We ran LDA+SOC on zinc-blende GaAs (+1.2% axial strain in the [111] direction) (remark: doubtful: the gap is so narrow that the bands may be crossed or inverted) and found that its computed lowest direct bandgap is 0.092 eV. As measured, unstrained GaAs (cubic, F-43m) has a band gap of 1.42 eV (direct).

We ran DFT (r2SCAN) on Rb2K2BeP2 (R3m) and found that its E_f is -0.50 eV atom⁻¹.

When PbGe2Te3 (Cm) (-2% biaxial strain in the (001) plane) is calculated with DFT (r2SCAN), the a is 7.962 Å, the unit cell dimension b is 12.74 Å, the c lattice constant is 4.673 Å, the calculated density is 6.359 g/cm³, the mean nearest-neighbour (NN) spacing is 2.867 Å and the shortest bond length from Te to its first coordination sphere is 2.811 Å.

We ran PET-OMAD-S (machine-learned potential) on ZnIn3AsTe4 (P1) and found that its E_f is -0.30 eV atom⁻¹.

When SnSi3O8 (Pmmm) is calculated with DFT (PBEsol), the lowest optical phonon frequency at Γ (imaginary shown as negative) is 131.4 cm^-1, the average ε_∞ is 3.797, the directionally averaged lattice thermal conductivity κ_L at room temperature is 18.55 W/m-K, the isotropic average of the lattice thermal conductivity tensor at room temperature in the absence of isotopic disorder is 19.02 W/m-K and the zero-frequency electronic refractive index (directional average) is 1.949.

We ran mBEEF on K4H2ClBr (P2/m) (P = 6 GPa) and found that its computed electronic band gap is 5.08 eV.

When ordered AlTe0.25Se0.25S0.5 (R3m) (P = 2 GPa) is calculated with GW (G0W0@r²SCAN), the computed electronic band gap is 1.42 eV.

We ran PBEsol+D3 on ordered CdS0.75Te0.25 (P-4m2) and found that its electron band mass is 0.10 m_0.

When BeCd2O3 (Imm2) (biaxially strained by -0.8% in the (001) plane) is calculated with hybrid DFT (HSE06), the lowest optical phonon frequency at Γ (imaginary shown as negative) is 69.87 cm^-1.

We ran PET-OMat-S (machine-learned potential) on ordered Sn0.125Ge0.625Si0.25 (P3m1) and found that its volume is 24.3 A^3/atom.

We ran DFT (PBEsol) on Sr2PdSe (R-3m) (remark: without LO-TO splitting) and found that its maximum zone-center phonon frequency (no LO-TO splitting) is 159 cm^-1.

When AgTlGeCl6 (P312) is calculated with AM05, the volume is 29.1 A^3/atom.

We ran PBEsol+DMFT on CoBiSe (Pmn2_1) (cell parameters taken from CoBiTe) and found that its computed electronic band gap is 0.00 eV.

We ran WC on InLiSn (F-43m) and found that its density of states N(E) averaged over approximately E_F ± 0.2 eV is 0.426 states/eV per atom and its average Fermi velocity is 11.31 10⁵ m/s.

When Ti2CuGe (P4/mmm) is calculated with DFT (PBEsol), the lowest optical phonon frequency at Γ (imaginary shown as negative) is 120.9 cm^-1.

We ran DFT (PBEsol) on KScS2 (P-3m1) and found that its static k value is 14.5.

We ran DFT (r2SCAN) on Hf3WAl2 (P-3m1) and found that its density of states N(E) averaged over approximately E_F ± 0.2 eV is 0.227 states/eV per atom.

When Ba2Rh2Al (R-3m) is calculated with SevenNet-0 (machine-learned potential), the second-order elastic constant C11 is 57.10 GPa, the second-order elastic constant C12 is 22.05 GPa, the second-order elastic constant C13 is -0.02 GPa, the second-order elastic constant C33 is 1.01 GPa and the second-order elastic constant C44 is 0.01 GPa.

We ran SevenNet-0 (machine-learned potential) on CaPdCuGe2 (I-4m2) and found that its E_f is -0.55 eV atom⁻¹.

We ran rVV10 on TeOBr2I2 (C2/m) and found that its volume is 31.1 A^3/atom.

We ran DFT (r2SCAN) on MgCd2Zn3Te6 (P3m1) and found that its lowest optical phonon frequency at Γ (imaginary shown as negative) is 20.85 cm^-1, its average ε_∞ is 7.249 and its zero-frequency electronic refractive index (directional average) is 2.692.

We ran DFT (PBEsol) on Au3Pd (P63/mmc) and found that its phonon resistivity ρ_ph perpendicular to c at room temperature is 2.847 μΩ cm, its ρ_ph(300 K) along c is 3.371 μΩ cm, its e-ph coupling constant is 0.122 and its electron mean free path (EMFP) at room temperature is 35.45 nm.

We ran HSEsol on HfSeTe (F-43m) and found that its computed electronic band gap is 0.21 eV.

We ran GW (G0W0@HSE06) on InB4PSbAs3 (P1) and found that its computed electronic band gap is 1.63 eV.